DFT results

We ran hybrid DFT (HSE06) on the (110) surface of Hf4VC5 (I4/mmm) (9.1 Å film) and found that its electronic density of states near the Fermi level (within about 0.2 eV) is 0.171 states/eV per atom.